- PdPtB (Fdd2): PET-MAD-S 1.6 (machine-learned potential) G_VRH 39.07 GPa, modulus of elasticity (Hill average) 109.3 GPa, maximum phonon frequency at Γ (simulation cell) 676.5 cm^-1, energy relative to the Pmn21 ordering -6.915 meV atom⁻¹, ν_VRH 0.398, aggregate compressional wave velocity VP 4.162 km s⁻¹